Computed values

| compound | space group | system | method | remark | static dielectric constant ε0 | expt. |
|---|---|---|---|---|---|---|
| wurtzite AlP | - | on the lattice of GaP | PBE | - | 10.5 | unstrained AlP (zincblende, F-43m): static permittivity = 9.8 (298 K) |
| AsHLi4 | I4_1/a, No. 88 | -1.5% uniaxial strain along [001] | r2SCAN+D3(BJ)-ATM | - | 18.1 | - |
| ordered Ga0.75Al0.25N | P-43m, No. 215 | -0.5% uniaxial strain along [111] | PBEsol | - | 9.8 | - |
| Be2MgP2 | P-3m1, No. 164 | -1.6% uniaxial strain along [11-20] | LDA | - | 16.4 | - |
| calcite-type NNaO3 | - | +1.5% biaxial strain in the (0001) plane, other dimensions held | PBEsol | - | 5.6 | unstrained NNaO3 (R-3c): static permittivity = 6.85 (at 166 kHz) |
| CdI2-type HfSe2 | - | - | PBE+D3(BJ) | - | 45.3 | static permittivity = 38.2 (CdI2 type, in the basal plane, 298 K, from oscillator fit to reflectance, infrared reflectance) |
| OZn | - | +1.8% shear strain between [0001] and [11-20] | PBE | doubtful | 11.2 | unstrained OZn (P63mc): static permittivity = 9 (300 K, bulk material) |
| NaMgP | P63mc | +0.75% biaxial strain in the (0001) plane | LDA | doubtful | 11.2 | - |